Computed values

Q: What does rigid-ion Morse (force field) give for MgZnO₂ [R3̄m, rhombohedral] (-0.8% uniaxial strain along [1-100])?
A: The strain energy per atom is 0.511 meV/atom and the stress along the uniaxial loading direction (positive for tension) is -2.208 GPa.